r2SCAN+rVV10 run on orthorhombic Ba₂Ag₅Sn₃(021) surface (Ibam, #72) finished: work function = 3.7 eV
r2SCAN run on orthorhombic ScRhZn(011) surface (Cmcm, #63) finished: work function = 3.8 eV
PBEsol run on orthorhombic TiTa₃Nb₂(100) surface (Cmmm, #65) finished: work function = 4.7 eV
r2SCAN run on C40 TiSi₂(112̄0) surface finished: work function = 3.8 eV; vs experiment: TiSi2 (Fddd): work function = 3.95 eV
r2SCAN+rVV10 run on Bi3In3Se8 (R-3m), (0001) surface finished: work function = 4.9 eV
r2SCAN run on cubic Tb(100) surface (Fm3̄m, #225) finished: work function = 2.7 eV; vs experiment: Tb (P63/mmc): work function = 3 eV (photoemission)
r2SCAN run on orthorhombic Sr₃Pd₂Bi₃(170) surface (Cmcm, #63) finished: work function = 3.1 eV
rev-vdW-DF2 run on rhombohedral LaIn₂Te₄(0001) surface (R3̄m, #166) finished: work function = 4.4 eV
r2SCAN run on hexagonal Ba₃CoN₃(101̄2) surface (P6₃/m, #176) finished: work function = 1.8 eV
r2SCAN run on NaCl-type VH(100) surface finished: work function = 4.0 eV
r2SCAN run on hcp Sc(101̄1) surface (P6₃/mmc, #194) finished: work function = 3.3 eV; vs experiment: Sc (hcp, P63/mmc): work function = 3.5 eV
r2SCAN run on Hf6CN2 (P-31m), (0001) surface finished: work function = 4.5 eV
r2SCAN run on monoclinic BaRh₂Si₉(010) surface (C2/c, #15) finished: work function = 4.4 eV
r2SCAN+rVV10 run on ScB4 (P4/mbm), (001) surface finished: work function = 3.9 eV
r2SCAN run on hexagonal Pd₂HfGa(101̄6) surface (P6₃/mmc, #194) finished: work function = 3.9 eV
r2SCAN run on orthorhombic TaNb₂C₃(105) surface (Immm, #71) finished: work function = 3.7 eV